{"compound": "rhombohedral Ca₂BiCl", "space_group": "R-3m", "method": "hybrid DFT (HSE06)", "mass density [g cm⁻³]": 4.272, "average nearest-neighbor distance [angstrom]": 3.137, "cell parameter a [angstrom]": 4.601, "cell length c [angstrom]": 20.64, "Cl-site bond length averaged over the 6 nearest neighbours [angstrom]": 3.225}
{"compound": "rhombohedral NbAgCo₃Ni", "space_group": "R3m", "method": "DFT (r2SCAN)", "remark": "doubtful", "Voigt–Reuss–Hill shear modulus [GPa]": 86.26, "Young's modulus (Voigt–Reuss–Hill average) [GPa]": 224.7, "maximum zone-centre vibrational frequency of the computational cell [1/cm]": 375.4, "mixing enthalpy with respect to F-43m NbAgCo₄ and F-43m NbAgNi₄ [meV per atom]": 8.309, "Poisson's ratio (Voigt–Reuss–Hill average)": 0.302, "polycrystalline longitudinal elastic wave velocity v_l [km s⁻¹]": 5.671}
{"compound": "elpasolite Cs₂NaInCl₆", "method": "DFT-PBEsol", "ε_∞ (isotropic average)": 2.977, "n_avg (long-wavelength limit, mean over directions)": 1.725, "birefringence Δn (n_e − n_o)": 0.000}
{"compound": "AlB2P3", "space_group": "P3m1", "method": "DFT (r2SCAN)", "formation energy per atom [eV atom⁻¹]": -0.30}
{"compound": "CaF2-type NiSi₂", "system": "+3% uniaxial strain along [110], other dimensions held", "method": "MACE-MPA-0 (machine-learned potential)", "lowest Γ-point phonon frequency excluding acoustic modes (imaginary reported as negative) [1/cm]": 238.0}
{"compound": "rhombohedral Sr₂ScSbO₆", "space_group": "R-3", "method": "N12", "hole conductivity effective mass (directional harmonic mean) [mₑ]": 2.417}
{"compound": "La2MnO4", "space_group": "I4/mmm", "system": "at 16 GPa", "method": "HSE12", "magnetization M [μ_B/atom]": 0.00}
{"compound": "trigonal Ga₂AlAsSb₂", "space_group": "P3m1", "method": "DFT (r2SCAN)", "formation energy per atom [eV atom⁻¹]": -0.28}
{"compound": "monoclinic Cd₃Nb₂O₈", "space_group": "C2/m", "method": "BLYP", "calculated E_gap [eV]": 2.79}
{"compound": "orthorhombic CdHgZnS₃", "space_group": "Imm2", "method": "Stillinger-Weber (force field)", "Voigt–Reuss–Hill shear modulus [GPa]": 28.13, "Young's modulus (Voigt–Reuss–Hill average) [GPa]": 74.64, "Poisson's ratio (Voigt–Reuss–Hill average)": 0.327, "polycrystalline longitudinal elastic wave velocity v_l [km s⁻¹]": 4.384, "transverse wave speed c_T in a polycrystalline solid [km s⁻¹]": 2.224, "Debye temperature from elastic constants [K]": 260.6}
{"compound": "rhombohedral Ga₂Al₂BSb₅", "space_group": "R3m", "method": "DFT-PBEsol", "lowest Γ-point phonon frequency excluding acoustic modes (imaginary reported as negative) [1/cm]": 32.74}
{"compound": "trigonal SrMn₂F₆", "space_group": "P-31m", "method": "DFT-PBEsol", "compression modulus [GPa]": 66}